PBEsol predicts that ScAl4N5 [Immm] (-3.6% biaxial strain in the (001) plane) (remark: doubtful: two programs disagree under PBEsol) has an energy relative to the unstrained structure of 46.91 meV per atom.
r2SCAN predicts that KSbF6 [Fm-3m] (+0.5% uniaxial strain along [001]) has an atomic volume of 23.0 Å3/atom.
PBEsol predicts that GeV₅C₅Sn [Pmm2, no. 25] has a DOS within ~0.4 eV of EF of 0.798 states/eV per atom, a DOS spin polarization near EF of 12.07 % and a max. atomic spin moment ms of 0.986 μB.
optPBE-vdW gives In₆AlPSb₆ [Imm2, no. 44] (remark: doubtful: it includes the strain energy of another functional's geometry) a formation energy from the elements of -0.11 eV/atom.
EAM (force field) gives Mg2NiAl [P63/mmc] (+1.5% uniaxial strain along [1-100]) an energy relative to the unstrained structure of 0.375 meV per atom and a uniaxial normal stress (compression negative) of 0.416 GPa.
mTASK gives ordered LiMg₀.₅Hg₀.₅N [R3m, no. 160] a calculated Eg of 0.32 eV.
PET-OMat-S (machine-learned potential) predicts that Ag2ZnGeSe3Te [Cm] has an atomic volume of 27.1 Å3/atom.
LDA predicts that Mo₂RhAl [P4/mmm, no. 123] has a calculated Eg of 0.00 eV.
MACE-MPA-0 (machine-learned potential) predicts that Hf₄CdC₂As [P6̄m2, no. 187] has a Voigt–Reuss–Hill shear modulus of 69.08 GPa, a VRH Young's modulus of 175.7 GPa, a stiffness matrix element C11 of 231.6 GPa, a stiffness matrix element C12 of 89.68 GPa, a stiffness matrix element C13 of 79.73 GPa and a stiffness matrix element C33 of 196.3 GPa.
mBEEF gives Zr3TiSb4 [P-3m1] a DOS within ~0.4 eV of EF of 0.568 states/eV per atom.
HSE06 gives 1T-tungsten(IV) sulfide a calculated Eg of 0.00 eV. Experiment gives WS2 (phase not stated) a band gap of 1.4 eV (indirect, multilayer).
SevenNet-0 (machine-learned potential) predicts that Sc6IrCo5 [Cmmm] (+4.5% uniaxial strain along [001]) has an energy relative to the unstrained structure of 8.252 meV per atom and a uniaxial normal stress (compression negative) of 3.930 GPa.